PBEsol predicts that Sr-doped m-ZrO2 (P21/c), 3.12 cat% Sr, with 1.56% compensating O vacancies (epitaxial constraint: polar phase (001), biaxial strain +1%, orientation of lowest energy for this phase, 1 SQS, Zr31SrO63) (remark: not checked against measurements) has a minimum pseudocubic lattice parameter of 5.106 Å, an intermediate pseudocubic lattice parameter of 5.261 Å and a largest pseudocubic lattice parameter of 5.319 Å.
r2SCAN+rVV10 predicts that Sr-doped tetragonal (P42/nmc) HfO2 with Sr on 3.12% of cation sites and compensating vacancies on 1.56% of O sites (epitaxial constraint: polar phase (111), biaxial strain -3%, orientation of lowest energy for this phase, 1 SQS, Hf31SrO63) (remark: not checked against measurements; the tetragonal cell is distorted, and is tetragonal only on average) has a minimum pseudocubic lattice parameter of 5.086 Å, an intermediate pseudocubic lattice parameter of 5.094 Å and a largest pseudocubic lattice parameter of 5.212 Å.
PBEsol gives antipolar Pbca Hf0.5Zr0.5O2 co-doped with 6.25% Gd and 6.25% Ga on the cation sublattice and charge-compensated by 3.12% vacancies on the O sublattice (zero stress, one Hf14Zr14Gd2Ga2O62 special quasirandom structure (SQS)) (remark: not checked against measurements) a minimum pseudocubic lattice parameter of 5.031 Å, an intermediate pseudocubic lattice parameter of 5.091 Å and a largest pseudocubic lattice parameter of 5.230 Å.
PBEsol gives antipolar orthorhombic (Pbca) HfO2 with Ti on 9.38% of the cation sites (stress-free, one quasi-random Hf29Ti3O64 cell) (remark: not checked against measurements) a minimum pseudocubic lattice parameter of 4.962 Å, an intermediate pseudocubic lattice parameter of 5.024 Å and a largest pseudocubic lattice parameter of 5.195 Å.
r²SCAN predicts that the antipolar Pbca phase of ZrO2 with Ca substituted on 3.12% of the cation sites and 1.56% of the O sites vacant for charge compensation (epitaxial constraint: polar phase (111), biaxial strain 0%, orientation of lowest energy for this phase, 1 SQS, Zr31CaO63) (remark: not checked against measurements) has a minimum pseudocubic lattice parameter of 5.062 Å, an intermediate pseudocubic lattice parameter of 5.119 Å and a largest pseudocubic lattice parameter of 5.283 Å.
LDA predicts that antipolar Pbca ZrO2 co-doped with 12.5% Al and 6.25% Ti on the cation sublattice and charge-compensated by 3.12% vacancies on the O sublattice (zero stress, one Zr26Al4Ti2O62 special quasirandom structure (SQS)) (remark: not checked against measurements) has a minimum pseudocubic lattice parameter of 4.949 Å, an intermediate pseudocubic lattice parameter of 4.995 Å and a largest pseudocubic lattice parameter of 5.125 Å.
LDA predicts that tetragonal (P42/nmc) HfO2 with Y on 12.5% of the cation sites, Ce on 6.25% of the cation sites and compensating vacancies on 3.12% of the O sites (stress-free, one quasi-random Hf26Y4Ce2O62 cell) (remark: the tetragonal cell is distorted, and is tetragonal only on average) has a minimum pseudocubic lattice parameter of 5.067 Å, an intermediate pseudocubic lattice parameter of 5.071 Å and a largest pseudocubic lattice parameter of 5.111 Å.
PBEsol gives tetragonal (P42/nmc) HfO2 with Ce on 18.8% of the cation sites (stress-free, one quasi-random Hf26Ce6O64 cell) (remark: the tetragonal cell is distorted, and is tetragonal only on average) a minimum pseudocubic lattice parameter of 5.140 Å, an intermediate pseudocubic lattice parameter of 5.140 Å and a largest pseudocubic lattice parameter of 5.201 Å.
r2SCAN+rVV10 predicts that Mo-doped t-ZrO2 (P42/nmc) with 6.25% of cation sites substituted and 3.12% of cation sites vacant for charge compensation (zero stress, one Zr29Mo2O64 special quasirandom structure (SQS)) (remark: not checked against measurements) has a minimum pseudocubic lattice parameter of 5.081 Å, an intermediate pseudocubic lattice parameter of 5.096 Å and a largest pseudocubic lattice parameter of 5.214 Å.
r2SCAN+rVV10 gives P42/nmc Hf0.5Zr0.5O2 containing 6.25 cation% Si and non-compensating O vacancies on 1.56% of the O sublattice (zero stress, one Hf15Zr15Si2O63 special quasirandom structure (SQS)) (remark: not checked against measurements; the tetragonal cell is distorted, and is tetragonal only on average) a minimum pseudocubic lattice parameter of 5.035 Å, an intermediate pseudocubic lattice parameter of 5.054 Å and a largest pseudocubic lattice parameter of 5.192 Å.
r2SCAN+rVV10 predicts that ZrO2:Y (Pca2₁, 6.25% cation-site substitution, 1.56% of O sites vacant for charge balance) (epitaxial constraint: polar phase (001), biaxial strain +2%, orientation of lowest energy for this phase, 1 SQS, Zr30Y2O63) (remark: not checked against measurements) has a minimum pseudocubic lattice parameter of 5.018 Å, an intermediate pseudocubic lattice parameter of 5.178 Å and a largest pseudocubic lattice parameter of 5.386 Å.
PBEsol gives the antipolar Pbca polymorph of ZrO2 containing 3.12% lanthanum in its cation sublattice and 1.56% fluorine in its anion sublattice (zero stress, one Zr31LaO63F special quasirandom structure (SQS)) (remark: not checked against measurements) a minimum pseudocubic lattice parameter of 5.047 Å, an intermediate pseudocubic lattice parameter of 5.095 Å and a largest pseudocubic lattice parameter of 5.260 Å.
r²SCAN gives m-phase ZrO2 (P21/c) with a tin content of 6.25% of all cations (zero stress, one Zr30Sn2O64 special quasirandom structure (SQS)) (remark: not checked against measurements) a minimum pseudocubic lattice parameter of 5.153 Å, an intermediate pseudocubic lattice parameter of 5.209 Å and a largest pseudocubic lattice parameter of 5.344 Å.
PBEsol gives antipolar orthorhombic (Pbca) Hf0.5Zr0.5O2 with Sc on 6.25% of the cation sites and compensating vacancies on 1.56% of the O sites (clamped to the polar phase's (111) plane at +3% biaxial strain, in its own lowest orientation, one quasi-random Hf15Zr15Sc2O63 cell) (remark: not checked against measurements) a minimum pseudocubic lattice parameter of 5.080 Å, an intermediate pseudocubic lattice parameter of 5.132 Å and a largest pseudocubic lattice parameter of 5.280 Å.
r²SCAN predicts that monoclinic (P21/c) Hf0.5Zr0.5O2 with La on 6.25% and Ge on 3.12% of cation sites and compensating vacancies on 1.56% of O sites (zero stress, one Zr15Hf14La2GeO63 special quasirandom structure (SQS)) (remark: not checked against measurements) has a minimum pseudocubic lattice parameter of 5.163 Å, an intermediate pseudocubic lattice parameter of 5.204 Å and a largest pseudocubic lattice parameter of 5.355 Å.
r2SCAN+rVV10 predicts that monoclinic (P21/c) HfO2 with Y on 6.25% of the cation sites and compensating vacancies on 1.56% of the O sites (clamped to the polar phase's (001) plane at +1% biaxial strain, in its own lowest orientation, one quasi-random Hf30Y2O63 cell) (remark: not checked against measurements) has a minimum pseudocubic lattice parameter of 5.085 Å, an intermediate pseudocubic lattice parameter of 5.226 Å and a largest pseudocubic lattice parameter of 5.297 Å.
HSE06 gives Eu-doped tetragonal (P42/nmc) HfO2 with Eu on 6.25% of cation sites and compensating vacancies on 1.56% of O sites (zero stress, one Hf30Eu2O63 special quasirandom structure (SQS)) (remark: not checked against measurements; the tetragonal cell is distorted, and is tetragonal only on average) a minimum pseudocubic lattice parameter of 5.100 Å, an intermediate pseudocubic lattice parameter of 5.112 Å and a largest pseudocubic lattice parameter of 5.180 Å.
PBEsol predicts that monoclinic Hf0.5Zr0.5O2 (P21/c) alloyed with Y and Ta at 6.25% and 6.25% of the metal sites, respectively (epitaxial constraint: polar phase (001), biaxial strain -2%, orientation of lowest energy for this phase, 1 SQS, Hf14Zr14Y2Ta2O64) (remark: not checked against measurements) has a minimum pseudocubic lattice parameter of 4.943 Å, an intermediate pseudocubic lattice parameter of 5.142 Å and a largest pseudocubic lattice parameter of 5.368 Å.
r2SCAN+rVV10 predicts that tantalum and nitrogen co-doped monoclinic HfO2 (P21/c) with cation-site and anion-site dopant fractions of 6.25% and 3.12% respectively (zero stress, one Hf30Ta2O62N2 special quasirandom structure (SQS)) (remark: not checked against measurements) has a minimum pseudocubic lattice parameter of 5.085 Å, an intermediate pseudocubic lattice parameter of 5.169 Å and a largest pseudocubic lattice parameter of 5.268 Å.
r²SCAN predicts that tetragonal-phase ZrO2 (P42/nmc) with substitutional nitrogen on 3.12% of the anion sublattice and 1.56% of oxygen sites left empty as compensating vacancies (Zr32O61N2 cell, energetically most favorable orientation of this phase when held to the polar phase's (001) plane at 0% equibiaxial strain) (remark: not checked against measurements) has a minimum pseudocubic lattice parameter of 5.075 Å, an intermediate pseudocubic lattice parameter of 5.094 Å and a largest pseudocubic lattice parameter of 5.281 Å.
PBEsol gives the antipolar Pbca phase of Hf0.5Zr0.5O2 with Sm substituted on 12.5% of the cation sites and 3.12% of the O sites vacant for charge compensation (zero stress, one Hf14Zr14Sm4O62 special quasirandom structure (SQS)) (remark: not checked against measurements) a minimum pseudocubic lattice parameter of 5.073 Å, an intermediate pseudocubic lattice parameter of 5.134 Å and a largest pseudocubic lattice parameter of 5.264 Å.
HSE06 predicts that Dy-doped tetragonal (P42/nmc) HfO2 with Dy on 6.25% of cation sites and compensating vacancies on 1.56% of O sites (zero stress, one Hf30Dy2O63 special quasirandom structure (SQS)) (remark: not checked against measurements; the tetragonal cell is distorted, and is tetragonal only on average) has a minimum pseudocubic lattice parameter of 5.083 Å, an intermediate pseudocubic lattice parameter of 5.103 Å and a largest pseudocubic lattice parameter of 5.183 Å.
LDA gives Ni-doped tetragonal (P42/nmc) ZrO2 with Ni on 3.12% of cation sites and compensating vacancies on 1.56% of O sites (zero stress, one Zr31NiO63 special quasirandom structure (SQS)) (remark: not checked against measurements) a minimum pseudocubic lattice parameter of 5.026 Å, an intermediate pseudocubic lattice parameter of 5.026 Å and a largest pseudocubic lattice parameter of 5.092 Å.
r2SCAN+rVV10 predicts that La-doped m-HfO2 (P21/c), 6.25 cat% La, with 1.56% compensating O vacancies (epitaxial constraint: polar phase (111), biaxial strain -3%, orientation of lowest energy for this phase, 1 SQS, Hf30La2O63) (remark: not checked against measurements) has a minimum pseudocubic lattice parameter of 5.087 Å, an intermediate pseudocubic lattice parameter of 5.116 Å and a largest pseudocubic lattice parameter of 5.272 Å.